Simulation summary

r²SCAN+D3(BJ)-ATM predicts that ordered ZrS1.5Se0.5 [C2/m] has a harmonic average of the effective mass of holes over crystal directions of 0.361 m₀.
LDA gives lithium thallium iodide (LiTlI2) [Cmcm] a harmonic average of the effective mass of holes over crystal directions of 0.446 m₀.
r²SCAN+D4 gives barium cadmium fluoride (Ba2CdF6) [P-3m1] (remark: doubtful) a harmonic average of the effective mass of holes over crystal directions of 2.354 m₀.
PBEsol gives CsTlIn2I4 [P2/m] (remark: doubtful) a harmonic average of the effective mass of holes over crystal directions of 0.925 m₀.